Simulation summary

| Compound | Case | Functional | Remark | Result |
|---|---|---|---|---|
| Si_C near the 4H-SiC(11-20)/SiO<sub>2</sub> interface | distance to interface 2: 2.0 Å, within 4H-SiC, site coordination: 4 Si | HSE06 | one site in one model; includes a wider rearrangement of the stack; not converged with the cell's size; its depth differs with its charge; this method missed its lab check | transition level above valence band of 4H-SiC (+2/0) 0.94 eV; transition level below conduction band of 4H-SiC (+2/0) 2.19 eV; transition level above valence band of amorphous SiO2 (+2/0) 3.06 eV; transition level below conduction band of amorphous SiO2 (+2/0) 4.42 eV |
| V_O centre in the near-interface region of the Al<sub>2</sub>O<sub>3</sub>/4H-SiC(0001) system | 0.8 Å into the amorphous Al2O3 from interface 1, the Si face, (0001), of 4H-SiC against Al2O3, at a site bonded to 1 Al + 1 Si | r²SCAN | one site in one model; a metastable level in HSE06; includes a wider rearrangement of the stack; the same calculation in HSE06 missed its lab check | transition level above valence band of 4H-SiC (+1/0) 0.68 eV |